DFT results

DFT-PBEsol predicts that a free-standing 2D crystal of Zr<sub>3</sub>Cl<sub>2</sub>F<sub>4</sub> (remark: doubtful: the cell and its end members may not have kept one structure) has a mixing enthalpy ΔH<sub>mix</sub> with respect to ZrCl<sub>2</sub> and ZrF<sub>2</sub> in the same 2D structure of -6.228 meV atom⁻¹.